Calculated properties

| Crystal | Symmetry | Functional | Remark | Energy of mixing from Ca3Ni7Si2 and Ca3Ni7Ge2 in the R-3m structure [meV/atom] |
|---|---|---|---|---|
| Ca3Ni7SiGe | R3m | LAK | doubtful: it includes the strain energy of another functional's geometry | 3.860 |